- Sc-Ta-Ru compound ScTa₂Ru in Immm, (010) facet, film thickness 9.0 Å: LDA (remark: doubtful: it includes the strain energy of another functional's geometry) specific surface energy 2.31 J/m2
- YPd₂Si₂ (yttrium palladium silicide) in I4/mmm, (100) facet, film thickness 8.2 Å: MS-PBEl (remark: doubtful: it includes the strain energy of another functional's geometry) specific surface energy 1.61 J/m2
- Ti-Pd compound Ti₂Pd₃ in Cmcm, (110) facet, film thickness 8.9 Å: PBEsol specific surface energy 1.96 J/m2
- TlCO2H in Pnna, (001) surface, 5.8 Å film: WC (remark: doubtful: it includes the strain energy of another functional's geometry) specific surface energy 0.20 J/m2
- CoPt3Cu3 in R3m, (11-20) surface, 6.6 Å film: PBEsol specific surface energy 2.11 J/m2
- monoclinic LaNbO₄(110), film thickness 4.9 Å: r2SCAN specific surface energy 0.95 J/m2
- VGe₂ (vanadium germanide) in I4/mmm, (100) facet, film thickness 6.5 Å: PBEsol specific surface energy 1.98 J/m2
- Ti-Ag compound Ti₂Ag in I4/mmm, (101) facet, film thickness 14.1 Å: HSE06 (remark: doubtful: it includes the strain energy of another functional's geometry) specific surface energy 2.06 J/m2
- Cr-Ir compound CrIr in P6̄m2, (112̄0) facet, film thickness 4.0 Å: r2SCAN (remark: doubtful: the cells may be in different spin or electronic states, so their differences needn't come from the stated change) specific surface energy 2.59 J/m2
- IrPdGe (iridium palladium germanide) in P4/nmm, (100) facet, film thickness 7.7 Å: r2SCAN specific surface energy 1.52 J/m2
- V-Mn-Al compound V₃Mn₂Al₂ in R3̄m, (101̄1) facet, film thickness 3.5 Å: PET-OMat-S (machine-learned potential) specific surface energy 2.56 J/m2
- V-Ru-Ni-Ga compound VRuNiGa in I4̄m2, (100) facet, film thickness 7.6 Å: PBEsol specific surface energy 2.58 J/m2
- LuYO4 in Cm, (010) surface, 3.6 Å film: r2SCAN specific surface energy 1.38 J/m2
- Pb₂CdSeTe₂(110) in C2/m, film thickness 12.5 Å: r2SCAN specific surface energy 0.20 J/m2
- SrCuSF(100) in P4/nmm, film thickness 13.6 Å: r2SCAN specific surface energy 0.70 J/m2
- Ti-Pd compound TiPd₄ in I4/m, (001) facet, film thickness 7.7 Å: HSE06 (remark: doubtful: it includes the strain energy of another functional's geometry) specific surface energy 1.61 J/m2
- ordered Rb₀.₅Li₀.₅Cl(100) in P4/nmm, film thickness 11.8 Å: HSE12s (remark: doubtful: it includes the strain energy of another functional's geometry) specific surface energy 0.19 J/m2
- AgZnPS₄(100) in I4̄, film thickness 8.5 Å: GAM (remark: doubtful: it includes the strain energy of another functional's geometry) specific surface energy 0.24 J/m2
- Cd₄HgS₄Se(112̄0) in R3m, film thickness 8.3 Å: Stillinger-Weber (force field) specific surface energy 0.83 J/m2
- Ba-Cu-Bi compound BaCuBi in P6̄m2, (112̄0) facet, film thickness 9.3 Å: HSE06 (remark: doubtful: it includes the strain energy of another functional's geometry) specific surface energy 0.60 J/m2
- Ti-Pd compound Ti₅Pd in Cmmm, (100) facet, film thickness 8.7 Å: r2SCAN specific surface energy 1.90 J/m2
- ordered In₀.₂₅Al₀.₇₅Sb(112̄0) in R3m, film thickness 11.1 Å: PET-OMAD-S+D3(BJ) (machine-learned potential) specific surface energy 0.79 J/m2
- Hf-Zr-Co-Ni compound HfZrCoNi in Amm2, (110) facet, film thickness 7.6 Å: vdW-DF2 (remark: doubtful: it includes the strain energy of another functional's geometry) specific surface energy 1.63 J/m2
- TaNb7 in I4/mmm, (100) surface, 9.2 Å film: r2SCAN specific surface energy 2.26 J/m2
- Ba₂SnTe₃ (barium tin telluride) in P3̄m1, (112̄0) facet, film thickness 11.9 Å: HSE06 specific surface energy 0.42 J/m2
- Ga2Al2NP3 in R3m, (11-20) surface, 7.3 Å film: mBEEF (remark: doubtful: it includes the strain energy of another functional's geometry) specific surface energy 0.51 J/m2
- Pd-Cu compound Pd₂Cu in I4/mmm, (110) facet, film thickness 9.6 Å: HSE06 (remark: doubtful: it includes the strain energy of another functional's geometry) specific surface energy 1.57 J/m2
- ordered CdSe₀.₆Te₀.₄(100) in I4̄m2, film thickness 6.6 Å: HSE06 specific surface energy 0.29 J/m2
- Cu-In-Ga compound CuInGa₃ in P2₁/m, (100) facet, film thickness 11.9 Å: LDA (remark: doubtful: it includes the strain energy of another functional's geometry) specific surface energy 0.91 J/m2
- BaUTe4 in C2/m, (100) surface, 12.3 Å film: PBEsol specific surface energy 0.43 J/m2
- Zn7Al in I4/mmm, (100) surface, 3.9 Å film: PET-MAD-S 1.6 (machine-learned potential) specific surface energy 1.00 J/m2
- Rh-Pt-Pd compound RhPtPd₄ in C2/m, (001) facet, film thickness 12.6 Å: HSE12 (remark: doubtful: it includes the strain energy of another functional's geometry) specific surface energy 1.95 J/m2